{"compound": "Mg1 O6 Sb2", "space_group": "P-31m", "method": "r2SCAN", "calculated density [g cm⁻³]": 5.75, "formation energy with respect to competing phases [meV per atom]": 72, "cohesive energy (E_coh) [eV atom⁻¹]": 4.53, "observed": "Mg1 O6 Sb2 (bystromite, P42/mnm): density 5.7 g/cm³ (natural mineral)"}
{"compound": "Bi2 Mg8 O11", "space_group": "C2", "method": "r2SCAN+U", "calculated density [g cm⁻³]": 5.53, "formation energy with respect to competing phases [meV per atom]": 30}
{"compound": "H1 N2 Th2", "space_group": "P-3m1", "method": "r2SCAN", "calculated density [g cm⁻³]": 9.40, "formation energy with respect to competing phases [meV per atom]": 191, "cohesive energy (E_coh) [eV atom⁻¹]": 6.14, "total DOS at the Fermi energy [per eV per atom]": 0.62}
{"compound": "Cu1 Ho6 Li5 O12", "space_group": "P21/m", "method": "r2SCAN", "calculated density [g cm⁻³]": 7.19}
{"compound": "C3 Re4 Ru1", "space_group": "P-6m2", "method": "r2SCAN", "calculated density [g cm⁻³]": 16.50, "formation energy with respect to competing phases [meV per atom]": 158, "cohesive energy (E_coh) [eV atom⁻¹]": 7.33, "total DOS at the Fermi energy [per eV per atom]": 0.27}
{"compound": "V26 Zr1", "space_group": "Im-3m", "method": "r2SCAN", "calculated density [g cm⁻³]": 6.22, "cohesive energy (E_coh) [eV atom⁻¹]": 4.70, "total DOS at the Fermi energy [per eV per atom]": 0.95}
{"compound": "Hg2 K2 Na2 S2 Se6 Tl1 V1", "space_group": "P2", "method": "r2SCAN+rVV10", "calculated density [g cm⁻³]": 4.98, "formation energy with respect to competing phases [meV per atom]": 58, "cohesive energy (E_coh) [eV atom⁻¹]": 3.02}
{"compound": "Cd11 La1", "space_group": "I41/amd", "method": "r2SCAN", "calculated density [g cm⁻³]": 8.43, "formation energy with respect to competing phases [meV per atom]": 34, "cohesive energy (E_coh) [eV atom⁻¹]": 1.49, "total DOS at the Fermi energy [per eV per atom]": 0.32}
{"compound": "Sb4(AsN3)(N2)(N3)10", "space_group": "P1", "system": "no spin", "method": "r2SCAN+rVV10", "calculated density [g cm⁻³]": 2.87, "cohesive energy (E_coh) [eV atom⁻¹]": 3.95}
{"compound": "WRh2", "space_group": "Immm", "method": "r2SCAN", "calculated density [g cm⁻³]": 15.05, "formation energy with respect to competing phases [meV per atom]": 83, "cohesive energy (E_coh) [eV atom⁻¹]": 6.45, "total DOS at the Fermi energy [per eV per atom]": 0.92}
{"compound": "Cu2Al2Si5Se10", "space_group": "C2", "method": "r2SCAN+rVV10", "calculated density [g cm⁻³]": 3.98, "formation energy with respect to competing phases [meV per atom]": 25, "cohesive energy (E_coh) [eV atom⁻¹]": 4.04}
{"compound": "Sc5 Se2 Te6", "space_group": "C2/m", "method": "PBEsol", "calculated density [g cm⁻³]": 5.31, "formation energy with respect to competing phases [meV per atom]": 65, "total DOS at the Fermi energy [per eV per atom]": 0.28}
{"compound": "CuAu-ordered In0.5Al0.5As", "space_group": "P-4m2", "method": "r2SCAN", "calculated density [g cm⁻³]": 4.75, "formation energy with respect to competing phases [meV per atom]": 14}
{"compound": "P7 Pd9 Sr2 Y3", "space_group": "P-6", "method": "r2SCAN+rVV10", "calculated density [g cm⁻³]": 7.35, "formation energy with respect to competing phases [meV per atom]": 25, "cohesive energy (E_coh) [eV atom⁻¹]": 4.97, "total DOS at the Fermi energy [per eV per atom]": 0.37}
{"compound": "tetragonal TlTcO4", "method": "r2SCAN+rVV10", "calculated density [g cm⁻³]": 5.90, "formation energy with respect to competing phases [meV per atom]": -107, "cohesive energy (E_coh) [eV atom⁻¹]": 4.87}
{"compound": "As1 Ni3 Te2", "space_group": "P63/mmc", "method": "r2SCAN", "calculated density [g cm⁻³]": 7.48, "formation energy with respect to competing phases [meV per atom]": 69, "cohesive energy (E_coh) [eV atom⁻¹]": 3.74, "total DOS at the Fermi energy [per eV per atom]": 0.62}
{"compound": "Pt3 Rh4 Se13", "space_group": "P1", "method": "r2SCAN+rVV10", "calculated density [g cm⁻³]": 8.38, "cohesive energy (E_coh) [eV atom⁻¹]": 4.25, "total DOS at the Fermi energy [per eV per atom]": 0.353}
{"compound": "Y5Sn3", "space_group": "P63/mcm", "method": "r2SCAN", "calculated density [g cm⁻³]": 5.80, "formation energy with respect to competing phases [meV per atom]": -84, "cohesive energy (E_coh) [eV atom⁻¹]": 4.66, "total DOS at the Fermi energy [per eV per atom]": 0.51}
{"compound": "Pd12 Ta1", "space_group": "Im-3", "method": "r2SCAN", "calculated density [g cm⁻³]": 11.89, "formation energy with respect to competing phases [meV per atom]": 97, "cohesive energy (E_coh) [eV atom⁻¹]": 4.52, "total DOS at the Fermi energy [per eV per atom]": 1.15}
{"compound": "Cu7 Hg1 O32 W8", "space_group": "C2", "method": "r2SCAN+U", "calculated density [g cm⁻³]": 8.12, "formation energy with respect to competing phases [meV per atom]": 20}
{"compound": "Ge2 N4 W1", "space_group": "P63/mmc", "method": "r2SCAN", "calculated density [g cm⁻³]": 7.93, "formation energy with respect to competing phases [meV per atom]": -50, "cohesive energy (E_coh) [eV atom⁻¹]": 5.31}
{"compound": "Cu2 Ir3 Pt19 Si12", "space_group": "P-42m", "method": "r2SCAN", "calculated density [g cm⁻³]": 14.46, "formation energy with respect to competing phases [meV per atom]": 16, "cohesive energy (E_coh) [eV atom⁻¹]": 6.08, "total DOS at the Fermi energy [per eV per atom]": 0.27}
{"compound": "Al3 Li3 Sb4", "space_group": "P-42m", "method": "r2SCAN+rVV10", "calculated density [g cm⁻³]": 3.97, "formation energy with respect to competing phases [meV per atom]": 90, "cohesive energy (E_coh) [eV atom⁻¹]": 3.08}
{"compound": "Be1 Ge2 N4 Zn1", "space_group": "I-4", "method": "r2SCAN", "calculated density [g cm⁻³]": 5.55, "formation energy with respect to competing phases [meV per atom]": 38}
{"compound": "Bi5 F3 Hg1 N4 O17", "space_group": "P1", "method": "optB86b-vdW", "calculated density [g cm⁻³]": 6.83, "formation energy with respect to competing phases [meV per atom]": 48}
{"compound": "Al2Si34C35O", "space_group": "Amm2", "method": "r2SCAN", "calculated density [g cm⁻³]": 3.21, "formation energy with respect to competing phases [meV per atom]": 25, "cohesive energy (E_coh) [eV atom⁻¹]": 6.39}
{"compound": "Bi2 In1 Mn3 O11", "space_group": "Pn-3", "method": "HSE06", "calculated density [g cm⁻³]": 8.05, "formation energy with respect to competing phases [meV per atom]": 83}
{"compound": "Ba1 Ga1 O1 Pt1", "space_group": "P4/nmm", "method": "r2SCAN", "calculated density [g cm⁻³]": 9.01, "formation energy with respect to competing phases [meV per atom]": 21, "cohesive energy (E_coh) [eV atom⁻¹]": 5.06, "total DOS at the Fermi energy [per eV per atom]": 0.19}
{"compound": "Ge19 Sr4 Zn4", "space_group": "I-43m", "method": "r2SCAN", "calculated density [g cm⁻³]": 5.53, "formation energy with respect to competing phases [meV per atom]": 44, "cohesive energy (E_coh) [eV atom⁻¹]": 3.45}
{"compound": "Ca1 Zn11", "space_group": "I41/amd", "method": "r2SCAN", "calculated density [g cm⁻³]": 6.77, "formation energy with respect to competing phases [meV per atom]": 3, "cohesive energy (E_coh) [eV atom⁻¹]": 1.72, "total DOS at the Fermi energy [per eV per atom]": 0.17}
{"compound": "N4 O1 Si1 Th1 Y2", "space_group": "Fmm2", "method": "r2SCAN", "calculated density [g cm⁻³]": 7.46, "formation energy with respect to competing phases [meV per atom]": 106, "cohesive energy (E_coh) [eV atom⁻¹]": 6.61}
{"compound": "Ag2 Al1 Ni1 O4", "space_group": "P2/m", "method": "r2SCAN", "calculated density [g cm⁻³]": 6.80, "formation energy with respect to competing phases [meV per atom]": 3, "cohesive energy (E_coh) [eV atom⁻¹]": 4.66, "total DOS at the Fermi energy [per eV per atom]": 0.17}